Simulation summary

formula	system	method	remark	result
gaseous RuClBr3⁻	quartet, anion of: tribromochlororuthenium	ωB97X-D3(BJ)	a ground state's spin is unsure	ZPE correction 0.096 eV; lowest harmonic vibrational wavenumber 22 cm-1; highest harmonic frequency ω_max 353 cm-1
gaseous LaCl2(SMe)	name: dichloro(methanethiolato)lanthanum	ωB97X-D3(BJ)	-	ZPE correction 1.110 eV; lowest harmonic vibrational wavenumber 17 cm-1; highest harmonic frequency ω_max 3172 cm-1
gaseous Si(NH2)4	name: tetraaminosilane	ωB97X-D3(BJ)	-	ZPE correction 2.904 eV
gaseous HfHF3⁻	doublet, anion of: trifluorohydridohafnium	ωB97X-D3(BJ)	-	ZPE correction 0.277 eV; lowest harmonic vibrational wavenumber 89 cm-1; highest harmonic frequency ω_max 1502 cm-1
gaseous S2Cl2	name: disulfur dichloride	ωB97X-D3(BJ)	-	ZPE correction 0.133 eV
gaseous Ga(O)H	name: hydridooxogallium	ωB97X-D3(BJ)	-	ZPE correction 0.259 eV
gaseous Ni(dmamp)2	name: bis(1-dimethylamino-2-methyl-2-propoxo)nickel	ωB97X-D3(BJ)	-	ZPE correction 11.048 eV
gaseous W(O)Me⁻	triplet, anion of: methyloxotungsten	ωB97X-D3(BJ)	-	ZPE correction 0.972 eV; lowest harmonic vibrational wavenumber 90 cm-1; highest harmonic frequency ω_max 3110 cm-1
gaseous GaH2(NEt2)⁺	doublet, cation of: (diethylamido)dihydridogallium	ωB97X-D3(BJ)	-	ZPE correction 4.165 eV
gaseous RuO2Cl2⁺	doublet, cation of: dichlorodioxoruthenium	ωB97X-D3(BJ)	-	ZPE correction 0.266 eV; lowest harmonic vibrational wavenumber 148 cm-1; highest harmonic frequency ω_max 1104 cm-1
gaseous GeCl(OH)2	name: chlorodihydroxogermanium	ωB97X-D3(BJ)	-	ZPE correction 0.773 eV; lowest harmonic vibrational wavenumber 102 cm-1; highest harmonic frequency ω_max 3882 cm-1
gaseous MoO2Cl(OtBu)⁺	doublet, cation of: (tert-butoxo)chlorodioxomolybdenum	ωB97X-D3(BJ)	-	ZPE correction 3.589 eV
gaseous CuBr⁻	doublet, anion of: copper monobromide	ωB97X-D3(BJ)	-	ZPE correction 0.013 eV; ω_e 213 cm-1
gaseous RuCl2(CO)⁻	doublet, anion of: carbonyldichlororuthenium	ωB97X-D3(BJ)	-	ZPE correction 0.280 eV; lowest harmonic vibrational wavenumber 82 cm-1; highest harmonic frequency ω_max 1990 cm-1
gaseous ZnCp	name: (cyclopentadienyl)zinc	ωB97X-D3(BJ)	-	ZPE correction 2.267 eV
gaseous GeH4⁺	doublet, rearranged, cation of: germane	ωB97X-D3(BJ)	-	ZPE correction 0.749 eV; lowest harmonic vibrational wavenumber 219 cm-1; highest harmonic frequency ω_max 3949 cm-1
gaseous Ti(NHMe)(OMe)3⁻	doublet, anion of: trimethoxo(methylamido)titanium	ωB97X-D3(BJ)	-	ZPE correction 4.752 eV
gaseous AlH(OiPr)	name: hydrido(isopropoxo)aluminium	ωB97X-D3(BJ)	-	ZPE correction 2.844 eV
gaseous Si(SiMe3)F3⁻	doublet, anion of: trifluoro(trimethylsilyl)silane	ωB97X-D3(BJ)	the ion is at best metastable	ZPE correction 3.229 eV
gaseous CrMe2⁺	sextet, rearranged, cation of: dimethylchromium	ωB97X-D3(BJ)	-	ZPE correction 2.073 eV
gaseous Ru(CO)4(N2)⁻	doublet, in loosely held pieces, anion of: tetracarbonyl(dinitrogen)ruthenium	ωB97X-D3(BJ)	-	ZPE correction 1.022 eV
gaseous ZrCl4(SMe2)⁻	doublet, anion of: tetrachloro(dimethyl sulfide)zirconium	ωB97X-D3(BJ)	-	ZPE correction 2.245 eV
gaseous ZnMe(OSiH3)⁺	doublet, cation of: methyl(siloxo)zinc	ωB97X-D3(BJ)	-	ZPE correction 1.693 eV
gaseous CrI⁺	quintet, cation of: chromium monoiodide	ωB97X-D3(BJ)	-	ZPE correction 0.017 eV; ω_e 271 cm-1
gaseous BH3(NH3)	name: amminetrihydridoboron	ωB97X-D3(BJ)	-	ZPE correction 1.909 eV; lowest harmonic vibrational wavenumber 262 cm-1; highest harmonic frequency ω_max 3605 cm-1
gaseous PtO(OH)2⁻	doublet, anion of: dihydroxooxoplatinum	ωB97X-D3(BJ)	-	ZPE correction 0.803 eV; lowest harmonic vibrational wavenumber 102 cm-1; highest harmonic frequency ω_max 3898 cm-1
gaseous Mg(OAc)	name: (acetato)magnesium	ωB97X-D3(BJ)	-	ZPE correction 1.404 eV; lowest harmonic vibrational wavenumber 36 cm-1; highest harmonic frequency ω_max 3195 cm-1
gaseous W(O)Me2	name: dimethyloxotungsten	ωB97X-D3(BJ)	a ground state's spin is unsure	ZPE correction 1.969 eV
gaseous GaHBr2⁻	doublet, anion of: dibromohydridogallium	ωB97X-D3(BJ)	-	ZPE correction 0.208 eV
gaseous NbMe	name: methylniobium	ωB97X-D3(BJ)	-	ZPE correction 0.902 eV; lowest harmonic vibrational wavenumber 393 cm-1; highest harmonic frequency ω_max 3100 cm-1
gaseous Zr(CF3)(OMe)3⁺	doublet, rearranged, cation of: trimethoxo(trifluoromethyl)zirconium	ωB97X-D3(BJ)	-	ZPE correction 3.669 eV
gaseous MoCpF	name: (cyclopentadienyl)fluoromolybdenum	ωB97X-D3(BJ)	-	ZPE correction 2.332 eV